Within BEEF-vdW on rescaled rev-vdW-DF2 geometries, a substitutional N impurity at a lattice site 3.0 Å beneath the (100) surface of Mo (N does not stay on-site when relaxed) (remark: the same calculation in rev-vdW-DF2 missed its lab check on pure metals) is found to have a substitution energy (N taken from gaseous NH3 minus 3/2 H2, Mo returned to solid Mo) of 2.35 eV and a segregation energy (from the like site 4.6 Å deep, negative if this site is favored) of -0.30 eV.
the surface reaction CH₂C_ads → CHC_ads + H_ads on single-crystal Co(0001) was studied in r²SCAN+rVV10//rev-vdW-DF2 (remark: not checked against measurements), where its reaction energy (each species adsorbed separately) equals -0.42 eV.
Within transition-state theory with Eckart tunneling on r²SCAN-D4//ωB97X-D3(BJ), the homogeneous gas reaction in which MoF₆ and Al(CH₃)₃ swap ligands to yield Mo(CH₃)F₅ and Al(CH₃)₂F (remark: not checked against measurements) is found to have a log10 of the rate constant in cm³ molecule⁻¹ s⁻¹ (100 °C, high-pressure limit) of -13.3, a log10 of the rate constant in cm³ molecule⁻¹ s⁻¹ (200 °C, high-pressure limit) of -13.5, a log10 of the rate constant in cm³ molecule⁻¹ s⁻¹ (300 °C, high-pressure limit) of -13.6 and a log10 of the rate constant in cm³ molecule⁻¹ s⁻¹ (400 °C, high-pressure limit) of -13.7.
Within DFT-r2SCAN, YOsB₄ (Pbam) (with b the longest axis and c the shortest) is found to have a lattice constant a of 5.957 Å, a lattice constant b of 11.528 Å and a lattice constant c of 3.565 Å.
The nearest metal to an H on metal at an O vacancy holding two H (charge 0) in amorphous InGaZnO₄ with a low mass density of 4.75 g cm⁻³ was studied in DFT-r2SCAN (remark: such values missed their lab check, which had only other elements; a learned potential made the glass), where its size of the quadrupole coupling C_Q of ¹¹⁵In (mean over 5 sites where that is In) equals 322 MHz, its size of the quadrupole coupling C_Q of ¹¹⁵In (lowest of 5 sites where that is In) equals 189 MHz, its size of the quadrupole coupling C_Q of ¹¹⁵In (highest of 5 sites where that is In) equals 481 MHz and its scatter (1σ) of the size of the quadrupole coupling C_Q of ¹¹⁵In (over 5 sites where that is In) equals 140 MHz.
Ruthenium on the iridium site in IrAl (Pm3̄m) was studied in RPBE + defect scattering theory (remark: not checked against measurements; may not be converged with the cell's size; spin-orbit coupling would change it), where its residual resistivity in the dilute limit equals 0.768 μΩ cm per at.%.
the reaction Ni(tmeda)* → Ni* + tmeda* on Al/Ni-terminated NiAl(110) (tmeda: tetramethylethylenediamine) was studied in r²SCAN+rVV10//rev-vdW-DF2 (remark: the same calculation in rev-vdW-DF2 missed its lab check; DFT didn't follow the whole path), where its activation barrier from the adsorbed reactant equals 1.11 eV.
Within DFT-HSE06, antimony on the tantalum site in B-ditantalum pentoxide is found to have a distance from the Sb atom to its nearest neighbour, O (charge -2) of 1.97 Å and a displacement of the Sb atom from the lattice site (charge -2) of 0.15 Å.
The reaction O-[C3H9Si]* + Ru(EtCp)2 → O-Ru(EtCp)* + [C3H9Si]EtCp (Ru(EtCp)2 = bis(ethylcyclopentadienyl)ruthenium) at a full inhibitor layer of hexamethyldisilazane (bound by SiMe3(NHSiMe3) + H* → SiC3H9* + SiC3H11N; 2.8 per nm²) on a-SiO₂ (4.1 OH/nm²) (1.45 nm² surface unit cell, gas-phase pressure of 10 Pa) was studied in transition-state theory on rev-vdW-DF2//r²SCAN+rVV10 (remark: not checked against measurements; from a constrained structure, not a true saddle; one patch of a glass that a learned potential made; the slab has a lower form; with estimated vibrations), where its Arrhenius activation energy of the reaction from the adsorbed state (250 °C) equals 4.17 eV, its log10 of the rate constant of the reaction from the adsorbed state in s⁻¹ (250 °C) equals -29.1 and its log10 of the reaction probability per collision (250 °C) equals -43.8.
Within r²SCAN+rVV10, the reaction GeH4(g) → GeH3* + H* (dissociative adsorption; GeH3 goes to the Si atom and H to the As atom) at the two atoms of one dimer (bare Si and bare As) on bare Si(001)-2×1 surface (in-plane supercell area 2.36 nm²) (remark: this method missed its lab check on barriers; a lower path may exist) is found to have an activation barrier (from the adsorbed state) of 0.86 eV, a transition-state energy (relative to the separated reactants) of 0.77 eV and an overall barrier (largest rise from any state to a later one) of 0.86 eV.
Within DFT-r2SCAN, hcp Ru(0001) with an ordered adlayer of one O atom per two primitive surface cells (p(2×1) pattern, 13 Å² surface cell) (remark: not checked against measurements; the layer's order was imposed) is found to have a fraction of reflected electrons that keep their in-plane wavevector of 0.57 and a fraction of electrons reflected into another band of 0.42.
Within DFT-HSE06, a complex of silicon on the tin site and a vacancy on the tin sublattice in rutile tin(IV) oxide (minimum-energy geometry along the jump path) (remark: a rival form or path lies close; not checked against measurements) is found to have a lowest principal value of the elastic dipole (positive if it expands the crystal) (charge -4, Fermi level at the valence band top) of -4.9 eV, a middle principal value of the elastic dipole (positive if it expands the crystal) (charge -4, Fermi level at the valence band top) of -3.4 eV and a highest principal value of the elastic dipole (positive if it expands the crystal) (charge -4, Fermi level at the valence band top) of -2.9 eV.
SiH3 adsorbed on Si(100)-(2×1), with one OH and one H on each dimer, and every OH on the same side of the row (coverage 0.85 per nm², reacted: SiOH4 (with OH from the surface, unbound)) was studied in ωB97M-V//r²SCAN+rVV10 (remark: not checked against measurements; other products may be lower), where its reactive adsorption energy from the gas (negative if exothermic) equals -1.09 eV.
Within DFT-HSE06, interstitial phosphorus in zinc-blende indium monophosphide (F4̄3m) (charge +2, spin 1/2, about C3v symmetry, nucleus: In with 4 P at 2.54 to 2.63 Å, 3.42 Å from the atom with the most spin, mean of 3 alike) (remark: this charge is never the stable one; the isotropic part lacks core polarization) is found to have a principal ¹¹⁵In hyperfine value (smallest in size) of 76.5 MHz, a principal ¹¹⁵In hyperfine value (middle in size) of 77.1 MHz and a principal ¹¹⁵In hyperfine value (largest in size) of 96.1 MHz.
the gas-phase dissociative electron attachment e⁻ + MgF(NH2) → Mg(NH2)⁻ + F was studied in ωB97M-V//ωB97X-D3(BJ) (remark: not checked against measurements), where its thermochemical threshold energy at 0 K equals 5.04 eV.
An O atom (bonded to 1 Ga and 3 Zn; 2.87 Å from the defect) at interstitial H (charge -1; as H on metal; nearest metals Zn at 1.6 Å, Zn at 1.8 Å, Ga at 2.8 Å, Ga at 2.9 Å and Ga at 3.1 Å) in amorphous Ga-Zn oxide (Ga:Zn = 1:2) was studied in HSE06 on r²SCAN geometries (remark: such values missed their lab check; a learned potential made the glass; usually not the lowest form at this charge), where its quadrupole coupling C_Q of ¹⁷O equals -3.06 MHz.
gaseous SH (name: sulfanyl radical) was studied in binary-encounter-Bethe (BEB) theory on Hartree-Fock orbitals with an ωB97M-V threshold (remark: not checked against measurements), where its total electron-impact ionization cross section at 12 eV equals 0.214 Å², its total electron-impact ionization cross section at 15 eV equals 0.777 Å², its total electron-impact ionization cross section at 20 eV equals 1.84 Å², its total electron-impact ionization cross section at 30 eV equals 3.11 Å², its total electron-impact ionization cross section at 50 eV equals 3.98 Å² and its total electron-impact ionization cross section at 70 eV equals 4.03 Å².
An O atom (neighbours Ga at 1.86 Å (which has 4 O), In at 2.13 Å (5 O), In at 2.21 Å (5 O); 2.43 Å from the defect) at an O vacancy (charge +2; the missing O was bonded to 3 In and 1 Ga; nearest metals In at 2.2 Å, Ga at 2.3 Å, In at 2.3 Å, In at 2.8 Å and Ga at 3.1 Å) in indium gallium oxide (amorphous, 3 In per 1 Ga) (broadening of 1 eV, energy axis shifted so the ZnO peak matches experiment) was studied in r²SCAN with half a core hole (remark: not checked against measurements; a learned potential made the glass), where its peak cross-section of the O K-edge absorption (1st of 3 peaks) equals 1.01 Mb, its peak cross-section of the O K-edge absorption (2nd of 3 peaks) equals 0.92 Mb and its peak cross-section of the O K-edge absorption (3rd of 3 peaks) equals 0.95 Mb.
Within DFT-r2SCAN, Pd on Al's site in α-Al2O3 (R-3c) (in its lowest form at each charge) (remark: not checked against measurements) is found to have a relaxation volume (charge +1, Fermi level at the valence band top) of 5.8 Å³, a relaxation volume (charge +1, Fermi level at the conduction band bottom) of 13.7 Å³, a slope of the formation energy with tensile biaxial strain in the (001) plane (charge +1, Fermi level at the valence band top) of -67 meV/% and a slope of the formation energy with tensile strain under uniaxial stress along [100] (charge +1, Fermi level at the valence band top) of -24 meV/%.
A complex of hydrogen at an interstitial site and nitrogen at an interstitial site in monoclinic hafnium(IV) oxide (P2₁/c) (total spin moment of 1 μB in the -1 charge state and 0 μB in the -2 charge state, with a metastable structure in the -2 charge state) was studied in DD-r²SCAN (remark: one charge is never the lowest (negative U); the same atoms are lower as another defect), where its transition level above valence band (-1/-2) equals 3.34 eV and its transition level below conduction band (-1/-2) equals 3.24 eV.
Within DFT-r2SCAN, interstitial C at the C54-TiSi₂(001)/Ti-terminated TiN(111) coincidence interface (interfacial area of 1.38 nm² per solute, 7:19 surface-cell matching, rotated 4.2°, strains of -3.1% and -3.6% applied to TiN, a the shortest and c the longest lattice axis) (remark: not checked against measurements; an idealized interface, with no sites tried inside the TiN; may not be fully relaxed; the host has moments that may be an artifact; the interface was relaxed in a higher electronic state; the conductor would break within itself first) is found to have a free-surface segregation energy from an interstitial site in bulk TiSi2 (negative if bound) (solute on the TiN fracture surface) of -1.94 eV.
Within r²SCAN+rVV10, a single adatom of Mo on W(110) with one quarter of its top-layer sites taken by Ag (remark: not checked against measurements; the added element's arrangement is assumed) is found to have a hopping diffusion barrier in the easiest direction of 1.798 eV and a barrier for exchange with a surface atom of 1.666 eV.
Within r²SCAN+rVV10//rev-vdW-DF2, CH3C(O)CHC(C)O adsorbed on Si-terminated CoSi2(111) (remark: the same calculation in rev-vdW-DF2 missed its lab check; the surface itself rearranges) is found to have a formation energy (against CH4(g), H2O(g) and H2(g)) of 5.85 eV.
the Σ51 (551)[1-10] symmetric tilt grain boundary in fcc Ag was studied in DFT-r2SCAN (remark: not checked against measurements), where its work of separation equals 1.67 J/m².
the formation of [MoCl(OH)₃(H₂O)₂] and H₂O from [Mo(OH)₄(H₂O)₂], Cl⁻ and H⁺ in aqueous solution was studied in PBE0-D3(BJ)/SMD//B3LYP-D4 with 12 explicit outer waters (remark: not checked against measurements, and ωB97M-V/SMD's mean absolute error on binding constants is 1.8 log units), where its log10 of the equilibrium constant at 25 °C equals 3.3.
Within transition-state theory on optB88-vdW//r²SCAN+rVV10, the reaction MoCl5 → MoCl4* + Cl* at a full inhibitor layer of aniline (bound by aniline → aniline*; 1.8 per nm²), less one molecule per cell, on bare Pt(111) (1.67 nm² cell, gas at 10 Pa) (remark: not checked against measurements; its electronic state is in doubt; the product can fall back, so it assumes a further step that takes 1 s; with estimated vibrations) is found to have a log10 of the net rate per site in s⁻¹, ignoring competing reactions (250 °C) of 1.7, a log10 of the net rate per site in s⁻¹, ignoring competing reactions (400 °C) of 1.5 and a log10 of the net rate per site in s⁻¹, ignoring competing reactions (550 °C) of 1.3.
Within r²SCAN+rVV10, a parallel PtSe₂-on-SnS₂ heterobilayer sliding from the AbC AbC to the AbC BcA configuration (sites labeled bottom to top, uppercase for anions and lowercase for cations, strained to the same lattice parameter) (remark: not checked against measurements) is found to have a sliding barrier (out of AbC BcA stacking) of 22.60 meV per unit cell, a sliding barrier per area (out of AbC BcA stacking) of 1.936 meV/Å², a sliding barrier (out of AbC AbC stacking) of 15.52 meV per unit cell and a peak interlayer shear stress (out of AbC BcA stacking) of 427 MPa.
an isolated pair of neutral Be and Cr atoms (lowest electronic state found, relative to the separate atoms) was studied in scalar-relativistic r²SCAN (remark: not checked against measurements), where its interaction energy (0.7 Å apart) equals 84.28 eV, its interaction energy (0.8 Å apart) equals 49.55 eV, its interaction energy (0.9 Å apart) equals 29.83 eV, its interaction energy (1 Å apart) equals 18.94 eV, its interaction energy (1.1 Å apart) equals 12.92 eV and its interaction energy (1.2 Å apart) equals 9.022 eV.
Within r²SCAN+rVV10, polar orthorhombic (Pca21) HfO₂ with Ti on 12.5% of the cation sites (film orientation (001), biaxial strain +2%, alloy model: one Hf₂₈Ti₄O₆₄ SQS, domain state: single, tensor axes: 1 = long axis, 3 = P direction from the fluorite reference) (remark: not checked against measurements) is found to have an elastic constant C11 of 103 GPa, an elastic constant C22 of 346 GPa, an elastic constant C33 of 349 GPa, an elastic constant C23 of 89 GPa, an elastic constant C13 of 11 GPa and an elastic constant C12 of 6 GPa.
Within r²SCAN + harmonic transition-state theory, a Si dangling bond (backed by three O) near the interface of SiO2 on Si(001) (model 3) (3.6 Å into the amorphous SiO2 from interface 2, total charge 0, reaction: Si• + NH3 → Si-NH2 + H) (remark: one path at one site in one model; the bonds that change differ from those named; the products have a lower arrangement; only H's modes are counted; no tunnelling; not checked against measurements) is found to have a kinetic isotope effect on the reverse rate, hydrogen over deuterium (at 125 °C) of 1.3 and a kinetic isotope effect on the reverse rate, hydrogen over deuterium (at 400 °C) of 1.4.
Within DFT-r2SCAN, a Zn atom (bonded to 4 O; 3.10 Å from the defect) at interstitial H (charge -1; as H on metal; nearest metals Zn at 1.6 Å, Zn at 1.8 Å, Zn at 2.3 Å, Zn at 3.1 Å and In at 3.3 Å) in amorphous In-Zn oxide (In:Zn = 1:2) (remark: such values missed their lab check; a learned potential made the glass; usually not the lowest form at this charge; includes a lasting rearrangement of the glass) is found to have a quadrupole coupling C_Q of ⁶⁷Zn of 29.5 MHz and a field-gradient asymmetry η of 0.74.
Within DFT-r2SCAN, tetragonal ZrO₂:Sr,W (P42/nmc, 3.12% Sr and 3.12% W relative to all cations) (zero stress, one Zr₃₀SrWO₆₄ special quasirandom structure (SQS)) (remark: not checked against measurements) is found to have a shortest edge of the pseudocubic cell of 5.107 Å, a middle edge of the pseudocubic cell of 5.114 Å and a longest edge of the pseudocubic cell of 5.265 Å.